Calculated properties

Crystal, Space group, Theory, Remark, Formation energy [eV per atom]
trigonal Cu3Zn2Sb, "P-3m1, #164", OFR2, -, 0.1
hexagonal AgCu6Si, "P-6m2, #187", TM, doubtful: it includes the strain energy of another functional's geometry, 0.0
orthorhombic YBi3O4Se2, "Amm2, #38", HSE06, -, -1.5
Sr2Mg2Au2Si3Ge, C2, OFR2, -, -0.5
monoclinic MnHgCl2, "C2/m, #12", HSE06, doubtful: it relaxed to a cell whose proportions differ from the given one's by over 8%, -1.2
monoclinic ZrTiV10, "C2/m, #12", optB88-vdW, doubtful: it includes the strain energy of another functional's geometry, 0.1
tetragonal HfTa2V3C6, "P4/mmm, #123", HSE06, -, -0.6
orthorhombic Nb3VSn2, "Amm2, #38", optB86b-vdW, doubtful: it includes the strain energy of another functional's geometry, -0.1